Simulation summary

[r2SCAN on r2SCAN+rVV10 geometries] Mo-site-doped 2H-MoS2 (P63/mmc) with an atomic ratio Nb/(Mo + Nb) of 2% (3.7×10²⁰ cm⁻³), non-SOC calculation, bulk layered phase, ordered array of charge-neutral dopants, undoped lattice constants from r2SCAN+rVV10 (remark: the same calculation in HSE06 missed its lab check): theoretical change in the band gap (undoped host with as many holes in jellium) = 0.004 eV, optical effective mass (undoped host with as many holes in jellium) = 0.787 m_e, unscreened plasma energy (undoped host with as many holes in jellium) = 0.804 eV
[transition-state theory on optB88-vdW//r2SCAN+rVV10] amorphous TiO2 surface with an OH density of 4.1 nm⁻², bis(ethylcyclopentadienyl)ruthenium adsorbed on a full inhibitor layer of butanethiol (bound by BuSH + OH* → C4H9S* + H2O; 2.7 per nm²), less one molecule per cell,, lateral cell area: 1.46 nm² (remark: not checked against measurements; one patch of a glass that a learned potential made; with estimated vibrations): Arrhenius activation energy of molecular desorption (250 °C) = 0.98 eV, log10 of the rate constant of molecular desorption in s⁻¹ (150 °C) = 6.6, log10 of the rate constant of molecular desorption in s⁻¹ (250 °C) = 8.8, log10 of the rate constant of molecular desorption in s⁻¹ (350 °C) = 10.3
[HISS] oxygen vacancy (V_O) close to the interface between amorphous HfO2 and amorphous In2O3, 0.7 Å into the amorphous HfO2 from interface 2, total charge 0, reaction: the O vacancy + H2 → 2 H on its cations (remark: one path at one site in one model; the H2 is bound to the site; may include a change elsewhere in the stack; not checked against measurements): energy of the transition state relative to the neutral site alone and H2 in the gas = 0.69 eV, energy of the final state relative to the neutral site alone and H2 in the gas = -0.62 eV
[r2SCAN+rVV10] NH2/NH-terminated amorphous Si3N4 (4.3 NH2/nm², 4.3 NH/nm²), reaction Ru(chd)(CO)3 → Ru(chd)(CO)2* + CO (Ru(chd)(CO)3 = tricarbonyl(1,3-cyclohexadiene)ruthenium) at a full inhibitor layer of acetylacetone (enol) (bound by Hacac + NH2* → C5H7O2* + NH3; 3.4 per nm²), lateral cell area: 1.16 nm² (remark: not checked against measurements; from a constrained structure, not a true saddle; its edge-sharing tetrahedra may be unusually reactive; one patch of a glass that a learned potential made; the slab has a lower form): transition-state energy (relative to the separated reactants) = 5.01 eV, activation barrier (from the adsorbed state) = 5.63 eV, shift of the transition-state energy by the inhibitor (inhibited less uninhibited surface, each at its best site) = 4.18 eV
[r2SCAN + defect scattering theory] TiSi2 [Fddd], Ga on Ti's site, with a the shortest axis and c the longest (remark: not checked against measurements): residual resistivity in the dilute limit (averaged over directions) = 33.1 μΩ cm per at.%, residual resistivity in the dilute limit (along a) = 34.0 μΩ cm per at.%, residual resistivity in the dilute limit (along b) = 31.4 μΩ cm per at.%, residual resistivity in the dilute limit (along c) = 33.8 μΩ cm per at.%
[RPBE//rev-vdW-DF2] scission of surface-bound AlH(CH3)2Cl into surface-bound AlH(CH3)Cl and CH3 on the Al/Ni termination of NiAl(110) (remark: this method puts whole depositions too far uphill): reaction energy (each species adsorbed separately) = -0.23 eV
[LAK on r2SCAN geometries] InGaZnO4 quenched into the amorphous state at 270 K ps⁻¹, O atom (bonded to 4 Zn; 2.61 Å from the defect) at an O vacancy holding one H (charge -1; as H on metal; the missing O was bonded to 2 In and 1 Ga; nearest metals Zn at 1.7 Å, In at 2.0 Å, In at 2.5 Å, Zn at 3.0 Å and Ga at 3.5 Å) (remark: such values missed their lab check; a learned potential made the glass; it may ionize in a larger cell; metals trap two of the electrons, and in HSE06 such forms are almost never as stable as charge +1): quadrupole coupling C_Q of ¹⁷O = -2.65 MHz
[rev-vdW-DF2] Al(acac) adsorbed on Rh(111), acac: acetylacetonate: net Bader charge on the adsorbate = 1.19 e, work function change on adsorption (one adsorbate per 1.01 nm²) = -1.33 eV, highest harmonic wavenumber of the adsorbate = 3121 cm-1
[PBE0-D3(BJ)/SMD//B3LYP-D4] aqueous cleavage of the Ge-O bond of Ge(GeH3)3-OGeH3 (a cluster model of germanium's native oxide) by OH⁻, with 3 extra explicit water molecules and 1 M etchant, via an associative route (remark: this method missed its lab check): Gibbs energy of the reactant complex relative to the separated reactants (25 °C) = 28.3 kJ/mol, Gibbs energy of the first transition state relative to the separated reactants (Ge-O forms and H transfer, 25 °C) = 38.4 kJ/mol, Gibbs energy of the intermediate relative to the separated reactants (adduct, 25 °C) = 39.5 kJ/mol, Gibbs energy of the product complex relative to the separated reactants (25 °C) = 14.1 kJ/mol
[RPBE//r2SCAN+rVV10] a-Al2O3 with 7.2 F/nm², reaction Al* + 3 F* + 3 CH4(g) → Al vacancy + Al(CH3)3(g) + 3 HF(g) at a top Al atom (originally bonded to 2 O and 2 F), lateral cell area of 1.11 nm² (remark: r2SCAN+rVV10 missed its lab check on which materials etch; one patch of a glass that a learned potential made; the surface is metastable, as it has a lower form): overall reaction energy per atom removed = 7.36 eV
[DFT-r2SCAN] interstitial C at the metastable form of the coincidence interface of Al3Sc(111) with N-terminated wurtzite AlN(000-1), one impurity atom per 1.16 nm², near-coincidence match of 4:13 surface cells, in-plane rotation 13.9°, misfit accommodated by straining AlN 3.2% and 3.2% (remark: this method missed its lab check; an idealized interface, with no sites tried inside the AlN; the clean interface may be only metastable; the conductor would break within itself first; the fracture surfaces are metastable; includes a transfer of charge that parted faces wouldn't have): Rice-Wang change in the work of separation per solute atom (negative if embrittling) (solute on the AlN fracture surface) = -0.35 eV, change in the work of separation per area (solute on the AlN fracture surface) = -0.05 J/m²
[RPBE] nitrogen diffusion along the (11-21)[1-100] symmetric tilt grain boundary in hexagonal close-packed ruthenium (remark: the same calculation in r2SCAN missed its lab check): activation energy including any defect formation (along [1-100]) = 0.83 eV, activation energy including any defect formation (along [11-2-6]) = 0.83 eV, activation energy in the easiest direction minus the bulk's = -0.05 eV, activation energy in the easiest direction minus the bulk's, plus the segregation energy = -0.57 eV
[scalar-relativistic PBE0] chromium–barium neutral-atom pair in isolation, ΔE = E_pair − ΣE_atom, lowest electronic state identified (remark: not checked against measurements): interaction energy (0.3 Å apart) = 8311.6 eV, interaction energy (0.35 Å apart) = 5618.4 eV, interaction energy (0.4 Å apart) = 3957.5 eV, interaction energy (0.45 Å apart) = 2841.9 eV, interaction energy (0.5 Å apart) = 2040.0 eV, interaction energy (0.6 Å apart) = 1098.8 eV
[DFT-r2SCAN] antipolar orthorhombic (Pbca) Hf0.5Zr0.5O2 with Ge on 6.25% of the cation sites, clamped to the polar phase's (001) plane at -2% biaxial strain, in its own lowest orientation, one quasi-random Hf15Zr15Ge2O64 cell (remark: not checked against measurements): shortest edge of the pseudocubic cell = 4.928 Å, middle edge of the pseudocubic cell = 5.107 Å, longest edge of the pseudocubic cell = 5.196 Å
[ωB97M-V/SMD//B3LYP-D4] fourth intermediate in the aqueous cleavage of the Si-Sn bond of SiF3-SnH3 (a cluster model of SiGeSn) by OH⁻, 3 further explicit waters, etchant at 1 mol/L, associative path; at this point: with the bond broken and a new group on the center: intrinsic atomic orbital charge on the central Si = 2.00 e, intrinsic atomic orbital charge on the leaving Sn = -0.11 e
[r2SCAN with HSE06 band edges] sinoite (N2OSi2), titanium at an interstitial site (Ti_{i}), using elemental reference phases for the atomic chemical potentials (remark: a lower state may be missing; an unsure finite-size correction; not checked against measurements): formation energy with Fermi level in mid gap = 2.35 eV, most stable charge with Fermi level in mid gap = 2 e
[RPBE//rev-vdW-DF2] SiI3CH3 adsorbed on the (110) facet of Mo3Si with Si as the terminating layer (remark: the same calculation in rev-vdW-DF2 missed its lab check): adsorption energy (negative if bound) = -0.51 eV, formation energy (against CH4(g), SiH4(g), HI(g) and H2(g)) = -2.10 eV
[RPBE//r2SCAN+rVV10] otherwise hydrogen-terminated Si(111) surface, reaction SiHCl3(g) → SiCl3* + H* (dissociative adsorption) at two neighbouring top atoms (bare Si and bare Si), 1.15 nm² slab cell (remark: r2SCAN+rVV10 missed its lab check on barriers): activation barrier (from the adsorbed state) = 0.25 eV, transition-state energy (relative to the separated reactants) = 0.47 eV, reverse barrier = 2.23 eV, overall barrier (largest rise from any state to a later one) = 0.47 eV
[r2SCAN ΔSCF on r2SCAN+rVV10 geometries] α-cristobalite SiO2(101) with a surface Si–CH3 density of 4.9 nm⁻², surface O atom (bonded to 2 Si; 2.4 Å below the surface's top heavy atom; one of 8 alike) (remark: its lab check passed, but had no case like this): core-level O 1s binding energy (from the vacuum level, calibrated to one measured line) = 536.92 eV, core-level O 1s binding-energy shift (relative to the substrate's own line) = 0.10 eV, initial-state part of the O 1s shift (relative to the substrate's own line) = 0.02 eV, final-state (screening) part of the O 1s shift (relative to the substrate's own line) = 0.08 eV
[RPBE//rev-vdW-DF2] reaction Ni(Me-amd)2* → Ni(CH3NC(CH3)NCH2)(Me-amd)* + H* on Ni-terminated δ-Ni2Si(100) (axes b < a < c), Me-amd: N,N'-dimethylacetamidinate (remark: this method puts whole depositions too far uphill): reaction energy (each species adsorbed separately) = 0.19 eV
[transition-state theory on optB88-vdW//r2SCAN+rVV10 (no better than guessing on published processes)] bare Ru(0001) versus amorphous HfO2 with 6.7 OH per nm², initial uptake of HfI4 after the inhibitor butanal (100 Pa; a full layer wherever it stays), precursor at 10 Pa (remark: r2SCAN+rVV10 missed its lab check on sticking probabilities; first steps on ideal surfaces, not a film's selectivity; one patch of a glass that a learned potential made; this approach missed its lab check on selectivity; uptake on HfO2 is rough; uptake on Ru(0001) is rough): log10 of the uptake rate on Ru(0001) over that on HfO2 (150 °C) = -1.0, log10 of the uptake rate on Ru(0001) over that on HfO2 (250 °C) = -1.9, log10 of the uptake rate on Ru(0001) over that on HfO2 (350 °C) = -2.5
[transition-state theory on HSE06-D3(BJ)//r2SCAN+rVV10] 2×1-reconstructed Si(001), otherwise H-terminated, reaction SiH2Cl2(g) → SiH2Cl* + Cl* (dissociative adsorption; SiH2Cl goes to the Sn atom and Cl to the Si atom) at the two atoms of one dimer (bare Si and bare Sn), 2.36 nm² slab cell (remark: r2SCAN+rVV10 missed its lab check on barriers; a barrierless path may exist): log10 of the rate of crossing the barrier in s⁻¹ (from the gas at 1 Torr, per free site, 400 °C) = 1.8, log10 of the rate of crossing the barrier in s⁻¹ (from the gas at 1 Torr, per free site, 600 °C) = 1.8, log10 of the rate of crossing the barrier in s⁻¹ (from the gas at 1 Torr, per free site, 800 °C) = 1.8, log10 of the rate of crossing the barrier in s⁻¹ (from the gas at 1 Torr, per free site, 1000 °C) = 1.8, log10 of the rate constant of crossing the barrier in s⁻¹ (from the adsorbed state, 400 °C) = 9.0, log10 of the rate constant of crossing the barrier in s⁻¹ (from the adsorbed state, 600 °C) = 9.7
[LAK on r2SCAN geometries] amorphous Ga2O3, Ga atom (bonded to 5 O; to 6 O without the defect; 2.29 Å from the defect) at an O vacancy (charge 0; the missing O was bonded to 4 Ga; nearest metals Ga at 1.5 Å, Ga at 1.8 Å, Ga at 2.3 Å, Ga at 2.3 Å and Ga at 3.4 Å) (remark: such values missed their lab check; a learned potential made the glass): quadrupole coupling C_Q of ⁷¹Ga = -16.5 MHz
[rev-vdW-DF2] transformation of surface-bound Ta(NH2)I2 into surface-bound Ta(HI)(NH)I on the nitrogen-terminated (10-11) face of epsilon-TaN (remark: this method puts whole depositions too far uphill): reaction energy (each species adsorbed separately) = 1.25 eV
[r2SCAN ΔSCF on r2SCAN+rVV10 geometries] uncovered (111) face of iridium, Cl atom (in Cl3MoO; bonded to Mo, and to Ir of the surface; Cl-Mo 2.38 Å, Cl-surface Ir 2.42 Å) of reacted MoOCl4 (split into Cl3MoO (on Ir) and Cl (on Ir)), coverage = 0.98/nm2 (remark: not checked against measurements; other products may be lower): core-level Cl 2p3/2 binding-energy shift (relative to Cl bonded to Mo in gaseous MoOCl4, after adding the adsorbate-free surface's work function) = -1.63 eV, initial-state part of the Cl 2p3/2 shift (relative to Cl bonded to Mo in gaseous MoOCl4, after adding the adsorbate-free surface's work function) = 0.84 eV, final-state (screening) part of the Cl 2p3/2 shift (relative to Cl bonded to Mo in gaseous MoOCl4, after adding the adsorbate-free surface's work function) = -2.47 eV
[HSE06-D3(BJ)//r2SCAN+rVV10] wurtzite CoO(0001) with 5.7 bridging OH per nm² (a model of cobalt's native oxide), reaction MoCl5 → MoCl4* + Cl* at a full inhibitor layer of acetic acid (bound by AcOH + OH* → C2H3O2* + H2O; 5.7 per nm²), 1.40 nm² cell (remark: not checked against measurements; a higher saddle may lie on the way; from a constrained structure, not a true saddle; its electronic state is in doubt; the constraint may raise the top): transition-state energy (relative to the separated reactants) = 2.37 eV, shift of the transition-state energy by the inhibitor (inhibited less uninhibited surface, each at its best site) = 6.59 eV
[r2SCAN+rVV10] Si0.5Ge0.5(100)-2×1 surface with one chlorine atom bonded to each end of every dimer, reaction Cl* + SiHCl3 → H* + SiCl4, lateral cell area: 1.22 nm² (remark: one random arrangement of the alloy): Si-Cl distance at the transition state (a bond that the reaction forms) = 2.32 Å, H-Ge distance at the transition state (a bond that the reaction forms) = 1.75 Å, Si-H distance at the transition state (a bond that the reaction breaks) = 1.66 Å, Cl-Ge distance at the transition state (a bond that the reaction breaks) = 2.61 Å, lower bound on the transition state's imaginary frequency = 165 cm-1, zero-point correction to the transition-state energy (relative to the separated reactants) = -0.03 eV
[LAK + Landauer transport] Mo substituting for Si at the asymmetric 60° grain boundary (-9 3 4)/(-5 -1 20) in C11b MoSi2, lowest arrangement found, 6.63 antisite atoms per nm² (remark: the same calculation in r2SCAN missed its lab check on pure metals' clean boundaries; a lower structure may exist; sensitive to the cell, as the crystal has few channels; may not be converged): specific resistance = 48.6 fΩ m², mean electron reflection probability (incident from the (-9 3 4) grain) = 83.5 %, mean electron reflection probability (incident from the (-5 -1 20) grain) = 85.6 %, Landauer conductance per area = 0.01738 ×10¹⁵ S/m²
[rev-vdW-DF2] CH3 on Al/Ir-terminated IrAl(110): zero-point energy change on adsorption = 0.16 eV, net Bader charge on the adsorbate = -0.19 e, work function change on adsorption (one adsorbate per 1.02 nm²) = -0.11 eV, highest harmonic wavenumber of the adsorbate = 3035 cm-1
[r2SCAN with half a core hole] amorphous InGaZnO_x (In/Ga/Zn molar ratio 5/1/6), O atom (of a hydroxyl; neighbours In at 2.16 Å (which has 6 O), Zn at 2.16 Å (5 O), Zn at 2.18 Å (5 O); H at 0.966 Å; 0.97 Å from the defect) at interstitial H (charge +1; as a hydroxyl; nearest metals Zn at 2.6 Å, Zn at 2.6 Å, In at 2.6 Å, Zn at 2.8 Å and Zn at 2.8 Å), broadening width 1 eV, energies corrected to reproduce the experimental peak in ZnO (remark: such values missed their lab check; a learned potential made the glass; includes a lasting rearrangement of the glass): onset of the O K-edge absorption (where the cross-section reaches 0.25 Mb) = 533.25 eV, centroid of the O K-edge absorption (over 528 to 548 eV) = 540.05 eV, peak energy of the O K-edge absorption (1st of 4 peaks) = 535.2 eV, peak energy of the O K-edge absorption (2nd of 4 peaks) = 539.6 eV, peak energy of the O K-edge absorption (3rd of 4 peaks) = 541.1 eV, peak energy of the O K-edge absorption (4th of 4 peaks) = 547.5 eV
[LDA on r2SCAN+rVV10 geometries] (100)-oriented 180° domain wall in tetragonal PbTi0.833Zr0.167O3, a random 180-site arrangement, no configurational averaging (remark: not checked against measurements; the walls aren't all flat): wall energy = 180 mJ/m²
[scalar-relativistic MP2] palladium–silver neutral-atom pair in isolation, different orbitals for different spins, lowest state found (remark: unlike r2SCAN's): net number of unpaired spins (1.2 Å apart) = 3